{"compound": "tetragonal Co2NiAl3", "space_group": "No. 123", "method": "GGA-PBEsol", "heat of formation [eV atom⁻¹]": -0.6}
{"compound": "hexagonal ordered Ba0.5Ca0.5Se", "space_group": "No. 194", "method": "DFT-LDA", "remark": "doubtful: it includes the strain energy of another functional's geometry", "heat of formation [eV atom⁻¹]": -2.0}
{"compound": "monoclinic MgPbSn2Te4", "space_group": "No. 10", "method": "HSE", "heat of formation [eV atom⁻¹]": -0.5}
{"compound": "rhombohedral Pt3Sn2S2", "space_group": "No. 166", "method": "WC", "remark": "doubtful: it includes the strain energy of another functional's geometry", "heat of formation [eV atom⁻¹]": -0.4}
{"compound": "Nb4Rh", "space_group": "R-3m", "method": "MACE-MPA-0 (machine-learned potential)", "heat of formation [eV atom⁻¹]": -0.2}
{"compound": "orthorhombic Sr2Ag2AsPO8", "space_group": "No. 38", "method": "MACE-MPA-0 (machine-learned potential)", "heat of formation [eV atom⁻¹]": -2.0}
{"compound": "rhombohedral CdCu3O4", "space_group": "No. 160", "method": "HSE", "remark": "doubtful: it includes the strain energy of another functional's geometry", "heat of formation [eV atom⁻¹]": -0.3}
{"compound": "IrCo3GeSi3", "space_group": "R3", "method": "N12", "heat of formation [eV atom⁻¹]": -0.7}
{"compound": "tetragonal LiCa2SbO", "space_group": "No. 123", "method": "r²SCAN", "heat of formation [eV atom⁻¹]": -1.9}
{"compound": "orthorhombic Li4CuNCl2", "space_group": "No. 71", "method": "MACE-MPA-0+D3(BJ) (machine-learned potential)", "heat of formation [eV atom⁻¹]": -1.2}
{"compound": "monoclinic aluminum vanadate", "space_group": "No. 13", "method": "GGA-PBEsol", "heat of formation [eV atom⁻¹]": -2.6}
{"compound": "AgHgAlTe3", "space_group": "Cm", "method": "GGA-PBEsol", "heat of formation [eV atom⁻¹]": -0.2}
{"compound": "Ti2SnAsTe2", "space_group": "P-4m2", "method": "r²SCAN", "remark": "doubtful: it includes the strain energy of another functional's geometry", "heat of formation [eV atom⁻¹]": -0.5}
{"compound": "rhombohedral ordered Mg0.4Cd0.2Zn0.4Se", "space_group": "No. 160", "method": "PBEsol+D3(BJ)", "heat of formation [eV atom⁻¹]": -0.8}
{"compound": "monoclinic C2Si3", "space_group": "No. 12", "method": "GGA-PBEsol", "heat of formation [eV atom⁻¹]": 0.3}
{"compound": "tetragonal Nb2As", "space_group": "No. 139", "method": "MS2", "remark": "doubtful: it includes the strain energy of another functional's geometry", "heat of formation [eV atom⁻¹]": -0.5}